| formula | space group | system | theory | remark | result | measured |
|---|---|---|---|---|---|---|
| ZnSiO3 | C2/m | neutral Zn vacancy, 30-atom cell, from the pure elements | SevenNet-l3i5 (machine-learned potential) | - | defect formation energy 4.1 eV | - |
| Ge₃SnSi₂N₈ | Pm, monoclinic | - | GGA-PBEsol | doubtful: the cell and its end members may not have kept one structure | formation energy referenced to the P6̄ phases of Ge₃Si₃N₈ and Ge₃Sn₃N₈ 56.59 meV/atom | - |
| HgSiN₂ | P3m1, trigonal | - | GGA-PBE | doubtful | density of electronic states g(E) within roughly 0.2 eV on either side of the Fermi level 0.088 states/eV per atom | - |
| yttrium niobium oxide YNbO₄ | P2₁, monoclinic | (001) surface, 15.8 Å slab | GGA-PBEsol | - | avg. NN distance rNN 2.010 Å; slab thickness between the outermost nuclei 14.84 Å; shortest interatomic distance d_min 1.916 Å | - |
| hcp Re | - | Fe_Re center, 1 out of 36 | GGA-PBEsol | - | unit cell dimension a 2.743 Å; c lattice constant 4.434 Å; average distance from the dopant site to its 12 nearest neighbors 2.695 Å; relative change in volume per atom -0.775 % | - |
| AuBr | - | sheet | GGA-PBEsol | - | CBM depth below vacuum 3.2 eV | - |
| lithium palladium hydride Li₂PdH₄ | I4/mmm, tetragonal | (101) surface, 11.0 Å slab | SCAN | doubtful: it includes the strain energy of another functional's geometry | surface energy 0.3 J m-2 | - |
| cooperite (PtS) | - | (101) surface, 12.1 Å slab | GGA-PBEsol | - | IP 5.4 eV | - |
| YB6 | Pm-3m | neutral Y vacancy, 28-atom cell | WC | - | density of electronic states g(E) within roughly 0.4 eV on either side of the Fermi level 0.062 states/eV per atom | - |
| Sb₂Se₃ | Pnma, orthorhombic | atomically thin sheet, 2 layers thick | rev-vdW-DF2 | - | CBM depth below vacuum 4.4 eV | Sb2Se3 (Pnma): electron affinity = 4.15 eV |
| cubic double perovskite Ba₂ZnWO₆ | - | Zn_W (q = 0) center, relative to the pure elements, supercell of 40 atoms | LDA | doubtful: it includes the strain energy of another functional's geometry | defect formation energy 10.8 eV | - |
| TiPt₂S₂Se₄ | Cm, monoclinic | atomically thin sheet, 1 layer thick | rev-vdW-DF2 | doubtful | CBM depth below vacuum 5.0 eV | - |
| Cd₂Zn₈Te₃S₃Se₄ | Pm, monoclinic | - | Stillinger-Weber (force field) | - | cell volume per atom 25 Å^3/atom | - |
| zirconium oxide ZrO₂ | Pca2₁, orthorhombic | (100) surface, 5.3 Å slab | GGA-PBE | doubtful: the cells may differ in a second way, such as a distortion that only some of them made, so their differences needn't come from the stated change | CBM depth below vacuum 3.5 eV | ZrO2 (phase not stated): electron affinity = 2.4 eV |
| SnSi₃C₂Ge₂ | Pm, monoclinic | P_C center (next to 3 Si and 1 Sn), with 25% phosphorus | GGA-PBEsol | - | density of electronic states g(E) within roughly 0.4 eV on either side of the Fermi level 0.145 states/eV per atom | - |
| RuOCl₂ | - | Fe_Ru center in a sheet, -1% in-plane biaxial strain, 25% Fe doping | LDA+U | - | net spin magnetic moment per cell 3.792 Bohr magnetons; largest atomic spin magnetic moment 3.868 Bohr magnetons | - |
| kesterite Cu₂ZnSnSe₄ | - | Al_Sn center, 1 out of 4 | GGA-PBEsol | - | unit cell dimension a 5.622 Å; c lattice constant 11.31 Å; average distance from the dopant site to its 4 nearest neighbors 2.423 Å; relative change in volume per atom -1.756 % | - |
| PdAgCu2 | P4/mmm | neutral Pd vacancy, 32-atom cell, from the pure elements | GGA-PBEsol | - | defect formation energy 1.8 eV | - |
| titanium sulfide TiS₂ | P3̄m1, trigonal | - | optB86b-vdW | - | average band velocity magnitude at EF 3.369 10⁵ m/s | - |
| cubic SrSi₂(001) surface | - | 4.9 Å slab | r2SCAN+D3(BJ) | - | surface energy 1.0 J m-2 | - |
| Ge₄SSeTe₂(010) surface | Cm, monoclinic | 6.0 Å slab | GGA-PBEsol | - | surface energy 0.4 J m-2 | - |
| Be-Hf compound Be₅Hf | P6/mmm, hexagonal | - | r²SCAN | - | cell volume per atom 10 Å^3/atom | - |
| yttrium indium nitride Y₃In₂N₅ | R3̄m, rhombohedral | (112̄0) surface, 3.4 Å slab | LDA | - | IP 4.0 eV | - |
| NaMgVO4 | Cmcm | neutral V vacancy, 28-atom cell | GGA-PBEsol | doubtful: the cell, or its vacuum, may be too small for this result | net spin magnetic moment per cell 1 Bohr magnetons; largest atomic spin magnetic moment 0.304 Bohr magnetons | - |